{"compound": "Mg2CdSeTe2", "space_group": "I-4m2, No. 119", "method": "r2SCAN", "volume [Å³/atom]": 32}
{"compound": "SnSr2O2SeS", "space_group": "Cm, No. 8", "method": "r2SCAN", "remark": "without LO-TO splitting", "highest zone-center phonon [cm-1]": 596}